According to DFT (r2SCAN), the scandium aluminum gallium arsenide Sc2AlGa3As6 (P31m) has a formation energy per atom of -0.63 eV/atom.
At the r2SCAN+rVV10 level, the (100) surface of Ga3As2P (I-4m2) (6.0 Å film) shows an ionisation energy of 5.33 eV.
According to SevenNet-l3i5+D3(BJ) (machine-learned potential), neutral v_Si in SnSi2O6 (C2/c) (36-atom supercell, elemental reference states) has an E_f of 14.97 eV.
According to MEAM (force field), the Mn-Fe-Ni compound Mn2FeNi (P4mm) has a Voigt–Reuss–Hill shear modulus of 48.22 GPa, a Young's modulus E in the Hill approximation of 130.9 GPa, an elastic stiffness coefficient c11 of 246.4 GPa, an elastic stiffness coefficient c12 of 82.15 GPa, an elastic stiffness coefficient c13 of 131.2 GPa and an elastic stiffness coefficient c33 of 196.7 GPa.
At the HSE06@PBE level, a (001)-oriented scheelite-type calcium selenate surface (d_slab = 5.8 Å) shows an ionisation energy of 8.92 eV.
At the hybrid DFT (HSE06) level, the (010) surface of NbVO5 (Cm) (9.2 Å film) shows a calculated bandgap energy of 3.21 eV.
At the PBE+D3 level, neutral v_Se (site 1 of 5) in In8Se5S3 (Pm) (32-atom supercell, elemental reference states) (remark: doubtful: it includes the strain energy of another functional's geometry) shows an E_f of 2.23 eV.
According to r2SCAN+D3(BJ)-ATM, SiGeO4 (P1) has a low-frequency dielectric constant of 3.8.
According to DFT (PBE), the (11-20) surface of Hg2Zn2Se2TeS (R3m) (6.4 Å film) has a surface formation energy of 0.13 J m⁻².
According to DFT-LDA, neutral v_Mg (6-fold site) in magnesium palladium oxide Mg2Pd3O8 (P63mc) (periodic cell with 26 atoms) has a calculated max. energy gap near E_F of 0.697 eV and a calculated occupied-unoccupied gap of 0.000 eV.
According to SevenNet-l3i5 (machine-learned potential), the vanadium platinum nickel silicide V2Pt5NiSi8 (Pm) has a volume per atom of 14.4 Å^3/atom.
At the PET-MAD-S 1.6+D3(BJ) (machine-learned potential) level, a sheet of SnGeSSe3 (Pm) (1 layer) shows a cleaving energy of 0.33 J m⁻².